PtAsBr in No. 156, two-dimensional (2D) nanosheet, 3L by PBE+D3(BJ) (remark: doubtful: the gap is so narrow that the bands may be crossed or inverted) -> calculated band gap E_g 0.12 eV
ordered In₀.₅Ga₀.₅Bi in No. 115, Zn-for-Ga substitution, 25% Zn-doped by GGA-PBEsol -> DOS near E_F (about ±0.4 eV) 0.378 states/eV per atom
SnSiO4 in P21212, (010) surface, 9.8 Å film by GGA-PBEsol -> VBM depth below vacuum 7.14 eV
Zn5S2Te3 in Cm, neutral H interstitial, 30-atom cell by GGA-PBEsol -> calculated largest energy gap near the Fermi level 0.584 eV, calculated electronic gap between occupied and empty levels 0.000 eV
Cd₂HgS₂Se in No. 156, neutral antisite Hg on the Cd sublattice (next to 3 S and 1 Se), vs. pure elements, 24 atoms/cell by GGA-PBEsol -> E_f 0.68 eV
Zr₂InC MAX phase in No. 194, Zn-for-In substitution, 12.5% Zn-doped by GGA-PBEsol -> lattice parameter a 3.324 angstrom, c 14.89 angstrom, average distance from the impurity site to the 12 nearest atoms 3.219 angstrom, lattice volume change on a per-atom basis -0.672 %
HfTi₂NbN₄ in No. 2, neutral antisite Hf on the Ti sublattice, 32-atom simulation cell by r²SCAN -> mean outward relaxation of the nearest neighbours around the defect 0.029 angstrom, largest displacement of a host atom 0.118 angstrom
Rb2Sn2O3 in R-3m, neutral Sn vacancy, 28-atom cell by GGA-PBE (remark: doubtful: the moment doesn't fit the electron count, so bands are partly filled on this k-mesh) -> total spin moment per cell 1 Bohr magnetons, largest local magnetic moment (spin contribution) 0.065 Bohr magnetons
ordered Zr₀.₅Hf₀.₂₅Ti₀.₂₅GeSi in No. 5 by r²SCAN -> volume 16.6 Å3/atom
NiGe, (010) film, about 10 Å thick, with Pt for the outermost Ni by r²SCAN -> calculated band gap E_g 0.00 eV
ordered CaBe₂As₁.₅P₀.₅ in No. 1, Si-for-As substitution (site 2 of 3), 1/15 substitution by GGA-PBE (remark: doubtful) -> ΔE_sub 1.82 eV
Si₃CGe₂ in No. 8, Al-for-Si substitution (site 2 of 6), 1/18 substitution by r2SCAN+D3(BJ)-ATM -> DOS near E_F (about ±0.4 eV) 0.063 states/eV per atom
TlGa₃Ge₄Te₄ in No. 8 by r2SCAN+D3(BJ) (remark: doubtful: the gap is so narrow that the bands may be crossed or inverted) -> calculated minimum direct band gap 0.226 eV
ordered Ga₀.₈Al₀.₂Bi in No. 44 by PET-OMat-S (machine-learned potential) (remark: without LO-TO splitting) -> ω_max(Γ) 266 cm⁻¹
Sr3As2O8 in R-3m by r²SCAN -> lattice parameter a 5.588 angstrom, c 20.07 angstrom
FeCo4 in Immm by vdW-DF-cx -> DOS near E_F (about ±0.2 eV) 1.016 states/eV per atom, DOS spin polarization near E_F -67.87 %, largest local magnetic moment (spin contribution) 2.603 Bohr magnetons
VPtNi in No. 47 by r²SCAN (remark: doubtful: it includes the strain energy of another functional's geometry) -> E_f -0.44 eV atom⁻¹
LiSbSe₂, Bi-for-Se substitution (6-fold site) in a sheet, 1/16 substitution by PBE+D3(BJ) (remark: doubtful) -> work function φ 4.50 eV
CuTe₂Cl in No. 14, two-dimensional (2D) nanosheet, 2L by HSE06 -> calculated minimum direct band gap 1.523 eV
In2AlAs3 in Cc, (010) surface, 19.2 Å film by GGA-PBE -> VBM depth below vacuum 4.99 eV
ordered In₀.₈Al₀.₂N(110) surface in No. 12, 6.1-Å-thick slab by PBE+D3(BJ) (remark: doubtful: it includes the strain energy of another functional's geometry) -> γ_surf 2.05 J m⁻²
Pt₂Al₃ in No. 164 by GGA-PBE -> DOS near E_F (about ±0.2 eV) 0.177 states/eV per atom
ordered Sb₂Se₁.₅Te₁.₅ in No. 12, two-dimensional (2D) nanosheet, 2L by SCAN -> electron effective mass 0.10 m_e
Mn₂NiAu in No. 123 by LDA -> DOS near E_F (about ±0.2 eV) 0.791 states/eV per atom, ⟨v_F⟩ 3.878 10⁵ m/s, DOS spin polarization near E_F -61.16 %, largest local magnetic moment (spin contribution) 3.418 Bohr magnetons